First-principles data

We ran GGA-PBE on Ba2Hf2Se3Te3 (P-6m2) (at a pressure of 2 GPa) and found that its DOS within ~0.2 eV of EF is 0.288 states/eV per atom.